Ni5InTe [P4/mmm, #123] / DFT-r2SCAN / L* (CIELAB colour) 82 / a* 2 / CIELAB b* 11 / chroma (C*ab) 11
Zr2VPd [P4/mmm, #123] / DFT-r2SCAN / L* (CIELAB colour) 80 / a* -3 / CIELAB b* 8 / chroma (C*ab) 8
LaZr2Ag [P4mm, #99] / DFT-r2SCAN / L* (CIELAB colour) 83 / a* -2 / CIELAB b* 5 / chroma (C*ab) 6
Sc2IrPt [P4/mmm] / DFT-r2SCAN / L* (CIELAB colour) 76 / a* 3 / CIELAB b* 25 / chroma (C*ab) 25
Pt2Al [Pmma, #51] / DFT-r2SCAN / L* (CIELAB colour) 83 / a* 1 / CIELAB b* 4 / chroma (C*ab) 4
alpha-SnO / r2SCAN+rVV10 / L* (CIELAB colour) 62 / a* -2 / CIELAB b* -6 / chroma (C*ab) 6
ZrAgAl2 [P4/mmm, #123] / DFT-r2SCAN / L* (CIELAB colour) 73 / a* -1 / CIELAB b* -5 / chroma (C*ab) 5
ScNbH4 [P4/mmm, #123] / DFT-r2SCAN / L* (CIELAB colour) 73 / a* 0.00 / CIELAB b* 2 / chroma (C*ab) 2
ZnGa2 [I4/mmm, #139] / DFT-r2SCAN / L* (CIELAB colour) 97 / a* 0.00 / CIELAB b* 0.00 / chroma (C*ab) 0.00
Pd6AgAu2 [C2/m, #12] / DFT-r2SCAN / L* (CIELAB colour) 83 / a* 0.00 / CIELAB b* 5 / chroma (C*ab) 5
YRhGa6 [P4/mmm, #123] / DFT-r2SCAN / L* (CIELAB colour) 81 / a* -1 / CIELAB b* 2 / chroma (C*ab) 3
Zr2CSe [R-3m, #166] / DFT-r2SCAN / L* (CIELAB colour) 67 / a* 3 / CIELAB b* 4 / chroma (C*ab) 5
ScCuAuAl [F-43m, #216] / DFT-r2SCAN / L* (CIELAB colour) 76 / a* 3 / CIELAB b* 10 / chroma (C*ab) 11
Sr2Zn6Si3 [P-62m, #189] / DFT-r2SCAN / L* (CIELAB colour) 77 / a* 1 / CIELAB b* -5 / chroma (C*ab) 5
Ba2Mg4In3Ga [P-4m2] / DFT-r2SCAN / L* (CIELAB colour) 75 / a* 3 / CIELAB b* -4 / chroma (C*ab) 5
Ca2ScNi7P3 [I-4m2] / DFT-r2SCAN / L* (CIELAB colour) 76 / a* 1 / CIELAB b* 2 / chroma (C*ab) 2